r²SCAN on r²SCAN+rVV10 geometries run on bare TiN(100) surface, C atom (bonded to 3 H and C) of intact adsorbed BuOH, areal coverage of 0.86 per square nanometer finished: ground-state partial charge on C from Bader analysis = 0.07 e
r²SCAN run on TiAl3 (space group I4/mmm), C trapped at a vacancy of Ti, C next to 4 Al and 1 Ti finished: Bader charge on C = -2.82 e, Bader atomic volume of carbon = 19.4 Å3
r²SCAN on r²SCAN+rVV10 geometries run on OH-terminated m-HfO2(-111) (terminal OH: 2.3 nm⁻², bridging OH: 2.3 nm⁻²), C atom (bonded to H, 2 C and Zr; one of 5 alike) of intact adsorbed ZrCp(NMe2)3, areal coverage of 0.76 per square nanometer finished: ground-state partial charge on C from Bader analysis = -0.22 e, Bader charge of C with the core hole (hole charge included) = -1.28 e, extra electrons in the adsorbate's Bader volumes with the core hole relative to the ground state (overestimate of charge transfer) = 0.10, range (max − min) of C 1s shifts over like atoms in the initial-state approximation = 0.24 eV
r²SCAN on r²SCAN+rVV10 geometries run on gaseous pentakis(dimethylamido)tantalum (Ta(NMe2)5), C atom (bonded to 3 H and N; one of 10 alike), free gas-phase molecule finished: ground-state partial charge on C from Bader analysis = 0.42 e, Bader charge of C with the core hole (hole charge included) = -0.72 e, range (max − min) of C 1s shifts over like atoms in the initial-state approximation = 0.35 eV
r²SCAN on r²SCAN+rVV10 geometries run on OH-covered β-Ga2O3(010) (terminal hydroxyl density 5.8 nm⁻², bridging hydroxyl density 5.8 nm⁻²), C atom (in C9H24HfN3; bonded to 3 H and C; one of 3 alike) of the adsorbed product of the step O-H* + Hf(NEtMe)4 → O-Hf(NEtMe)3* + HNEtMe, areal coverage of 0.73 per square nanometer (remark: the product may have lower forms) finished: ground-state partial charge on C from Bader analysis = 0.05 e, Bader charge of C with the core hole (hole charge included) = -1.08 e, extra electrons in the adsorbate's Bader volumes with the core hole relative to the ground state (overestimate of charge transfer) = 0.07, range (max − min) of C 1s shifts over like atoms in the initial-state approximation = 0.29 eV
r²SCAN on r²SCAN+rVV10 geometries run on a-SiO2 (4.1 Si-CH3/nm²), C atom (in C4F5; bonded to F and 2 C) of reacted hexafluorobutadiene (split into C5H3F5 (with CH3 from the slab, with no bond to the surface) and F (on Si)), areal coverage of 0.69 per square nanometer (remark: one small patch, and a learned potential made the glass; other products may be lower) finished: ground-state partial charge on C from Bader analysis = 0.58 e, Bader charge of C with the core hole (hole charge included) = -0.41 e, extra electrons in the adsorbate's Bader volumes with the core hole relative to the ground state (overestimate of charge transfer) = 0.18
r²SCAN on r²SCAN+rVV10 geometries run on amorphous InGaZnO4 bearing 6.9 OH groups per square nanometer, C atom (bonded to 3 H and C) of intact adsorbed EtSH, areal coverage of 0.86 per square nanometer (remark: one small patch, and a learned potential made the glass; the surface is metastable, as it has a lower form) finished: ground-state partial charge on C from Bader analysis = 0.05 e, Bader charge of C with the core hole (hole charge included) = -1.09 e, extra electrons in the adsorbate's Bader volumes with the core hole relative to the ground state (overestimate of charge transfer) = 0.12
r²SCAN on r²SCAN+rVV10 geometries run on TiO2(101) (anatase, clean surface), C atom (in C6H18HfN3; bonded to 3 H and N; one of 6 alike) of the adsorbed product of the step Hf(NMe2)4 → Hf(NMe2)3* + NMe2*, areal coverage of 0.86 per square nanometer (remark: the product may have lower forms) finished: ground-state partial charge on C from Bader analysis = 0.27 e, Bader charge of C with the core hole (hole charge included) = -0.78 e, extra electrons in the adsorbate's Bader volumes with the core hole relative to the ground state (overestimate of charge transfer) = 0.20, range (max − min) of C 1s shifts over like atoms in the initial-state approximation = 0.40 eV
r²SCAN on r²SCAN+rVV10 geometries run on Mo(110) slab with a p(2×1) array of O adatoms in threefold-coordinated hollows (½ monolayer), C atom (bonded to H and 2 C; C-C 1.39 to 1.46 Å) of intact adsorbed MgCp2, areal coverage of 0.89 per square nanometer (remark: partly dissociated, with a bond stretched by over 18%) finished: ground-state partial charge on C from Bader analysis = -0.17 e, Bader charge of C with the core hole (hole charge included) = -1.25 e, extra electrons in the adsorbate's Bader volumes with the core hole relative to the ground state (overestimate of charge transfer) = 0.67
r²SCAN on r²SCAN+rVV10 geometries run on amorphous Al2O3 bearing 7.2 OH groups per square nanometer, C atom (bonded to H, N and C; one of 2 alike) of intact adsorbed pyridine, areal coverage of 0.90 per square nanometer (remark: one small patch, and a learned potential made the glass; the surface is metastable, as it has a lower form) finished: ground-state partial charge on C from Bader analysis = 0.43 e, range (max − min) of C 1s shifts over like atoms in the initial-state approximation = 0.06 eV
r²SCAN on r²SCAN+rVV10 geometries run on bare Si(100), with buckled dimers (p(2×2)), C atom (in C3H9Si; bonded to 3 H and Si; one of 3 alike) of the adsorbed product of the step SiMe3(NMe2) → SiMe3* + NMe2*, coverage 0.85 per nm² (remark: the product may have lower forms) finished: ground-state partial charge on C from Bader analysis = -0.72 e, Bader charge of C with the core hole (hole charge included) = -1.40 e, extra electrons in the adsorbate's Bader volumes with the core hole relative to the ground state (overestimate of charge transfer) = 0.52, range (max − min) of C 1s shifts over like atoms in the initial-state approximation = 0.07 eV
r²SCAN on r²SCAN+rVV10 geometries run on AlN(10-10), with one NH2 on each top Al and one H on each top N, C atom (in C2H5Al; bonded to 2 H, C and Al) of the adsorbed product of the step N-H* + N-AlEt2* → (N)2AlEt* + C2H6 (earlier: AlEt3 monomer binds at N-H and loses Et as C2H6), coverage 1.08 per nm² (remark: the product may have lower forms) finished: ground-state partial charge on C from Bader analysis = -0.63 e, Bader charge of C with the core hole (hole charge included) = -1.30 e, extra electrons in the adsorbate's Bader volumes with the core hole relative to the ground state (overestimate of charge transfer) = 0.15
r²SCAN on r²SCAN+rVV10 geometries run on Ru(0001), with a quarter layer of O in hcp hollows (2×2), C atom (in C11H13Hf; bonded to H, 2 C and Hf; one of 10 alike) of reacted HfCp2Me2 (split into C11H13Hf (on O) and CH3 (on Ru)), coverage 0.99 per nm² (remark: other products may be lower) finished: ground-state partial charge on C from Bader analysis = -0.10 e, Bader charge of C with the core hole (hole charge included) = -1.27 e, extra electrons in the adsorbate's Bader volumes with the core hole relative to the ground state (overestimate of charge transfer) = 0.58, range (max − min) of C 1s shifts over like atoms in the initial-state approximation = 0.17 eV
r²SCAN on r²SCAN+rVV10 geometries run on bare Ir(111) surface, C atom (in C9H15Pt; bonded to 3 H and Pt; C-Pt 2.05 Å) of the adsorbed product of the step Pt(MeCp)Me3 → C9H15Pt* + H* (Pt(MeCp)Me3 dissociates at a C-H bond of the ring's methyl), areal coverage of 0.98 per square nanometer (remark: the product may have lower forms; a charge-transfer final state, so the main line may lie higher) finished: Bader charge of C with the core hole (hole charge included) = -1.06 e, extra electrons in the adsorbate's Bader volumes with the core hole relative to the ground state (overestimate of charge transfer) = 0.80
r²SCAN on r²SCAN+rVV10 geometries run on hexagonal La2O3 with a bare (0001) surface, C atom (in C2H3O2; bonded to 3 H and C) of reacted acetic acid (split into C2H3O2 (on La) and H (on O)), areal coverage of 0.83 per square nanometer (remark: other products may be lower; a little less sure, as it converged slowly) finished: Bader charge of C with the core hole (hole charge included) = -1.10 e, extra electrons in the adsorbate's Bader volumes with the core hole relative to the ground state (overestimate of charge transfer) = 0.12
r²SCAN on r²SCAN+rVV10 geometries run on pristine monoclinic ZrO2(-111), C atom (bonded to H and 2 O, and to O of the surface) of intact adsorbed HCOOH, areal coverage of 0.75 per square nanometer (remark: at best metastable, as a reacted form is lower) finished: ground-state partial charge on C from Bader analysis = 1.61 e, Bader charge of C with the core hole (hole charge included) = 0.45 e, extra electrons in the adsorbate's Bader volumes with the core hole relative to the ground state (overestimate of charge transfer) = 0.72
r²SCAN on r²SCAN+rVV10 geometries run on clean Si0.5Ge0.5(100)-p(2×2) with buckled dimers, C atom (in C4H10Al; bonded to 3 H and C; one of 2 alike) of reacted AlEt3 (split into C4H10Al (on Ge) and C2H5 (on Si)), areal coverage of 0.82 per square nanometer (remark: one random arrangement of the alloy; other products may be lower) finished: ground-state partial charge on C from Bader analysis = 0.01 e, Bader charge of C with the core hole (hole charge included) = -1.10 e, extra electrons in the adsorbate's Bader volumes with the core hole relative to the ground state (overestimate of charge transfer) = 0.13, range (max − min) of C 1s shifts over like atoms in the initial-state approximation = 0.08 eV
r²SCAN on r²SCAN+rVV10 geometries run on bare Co(0001) surface, C atom (bonded to H, O and 2 C) of intact adsorbed iPrOH, areal coverage of 1.19 per square nanometer finished: ground-state partial charge on C from Bader analysis = 0.44 e, Bader charge of C with the core hole (hole charge included) = -0.63 e, extra electrons in the adsorbate's Bader volumes with the core hole relative to the ground state (overestimate of charge transfer) = 0.39
r²SCAN run on one additional C atom incorporated in an amorphous Ta36Si14N50 matrix, in one cell, at the most stable site, with nearby atoms Si 1.78, Si 1.81, Ta 2.12, Ta 2.12 Å away (remark: a learned potential made the glass) finished: C Bader charge = -2.33 e, approximate V̄_C per atom = 4.6 Å3, greatest distance moved by a host atom (one of the silicon atoms) = 0.36 Å
r²SCAN on r²SCAN+rVV10 geometries run on bare NiAl(110) surface, C atom (bonded to 3 H and Si; one of 3 alike) of intact adsorbed SiHMe3, areal coverage of 1.08 per square nanometer (remark: the hole is probably overscreened in this small cell) finished: Bader charge of C with the core hole (hole charge included) = -1.44 e, extra electrons in the adsorbate's Bader volumes with the core hole relative to the ground state (overestimate of charge transfer) = 0.34
r²SCAN on r²SCAN+rVV10 geometries run on gaseous tert-butylhydrazine (tBuNHNH2), C atom (bonded to N and 3 C), free gas-phase molecule finished: ground-state partial charge on C from Bader analysis = 0.43 e, Bader charge of C with the core hole (hole charge included) = -0.71 e
r²SCAN (VASP) run on gallium(III) arsenide (GaAs) (space group F-43m), C replacing As at the coherent twin interface with (111) twin plane, rotation twin, q = -1 finished: Bader charge on C at the site closest to the fault plane = -1.3 e, distance from C on the site closest to the fault plane to its nearest Ga neighbor = 2.050 Å, off-center displacement of C at the site closest to the fault plane = 0.00 Å, Bader charge on C in the bulk-like region far from the fault = -1.3 e, smallest carbon–gallium separation well away from the fault = 2.050 Å, off-site shift Δr(C) at a site remote from the fault = 0.00 Å
r²SCAN on r²SCAN+rVV10 geometries run on bare Rh(111), C atom (bonded to 2 C and N, and to Rh of the surface) of intact adsorbed aniline, coverage 1.01 per nm² finished: ground-state partial charge on C from Bader analysis = 0.25 e, Bader charge of C with the core hole (hole charge included) = -0.81 e, extra electrons in the adsorbate's Bader volumes with the core hole relative to the ground state (overestimate of charge transfer) = 0.90
r²SCAN on r²SCAN+rVV10 geometries run on distorted, bare (100) slab of cubic TaN, C atom (bonded to H, O and 2 C) of intact adsorbed iPrOH, areal coverage of 0.65 per square nanometer (remark: the thin slab distorts; the surface is metastable, as it has a lower form) finished: ground-state partial charge on C from Bader analysis = 0.45 e